DFT results

| compound | space group | method | remark | magnetic moment [μB/atom] |
|---|---|---|---|---|
| CaIr2P2 | P3_121, trigonal | PBE | - | 0.00 |
| KRh3Te3 | P31m, trigonal | r2SCAN+rVV10 | - | 0.00 |
| Ba2NdBiO6 | P2_1/c, monoclinic | PBE | 4f moments left out | 0.00 |
| 1T-ZrSe2 | P-3m1 | r2SCAN | - | 0.00 |
| Zn2Al3As3Te2 | Imm2, orthorhombic | r2SCANh | - | 0.00 |
| ScAu8 | I4/mmm, tetragonal | r2SCAN | - | 0.00 |
| AcMnAs2 | P4/nmm, tetragonal | r2SCAN | - | 0.00 |
| CaMoF6 | P4/mnc, tetragonal | r2SCAN+U | the magnetic order is undecided | 0.25 |
| Al(OH)3·H2O | Pc | r2SCAN+D4 | - | 0.00 |
| ZrVCl6 | P-31c, trigonal | r2SCAN+U+rVV10 | the magnetic order is undecided | 0.00 |
| Ca6OsGa2 | Immm | r2SCAN | - | 0.12 |
| Mg3Fe2H14 | P-3, trigonal | r2SCAN | - | 0.00 |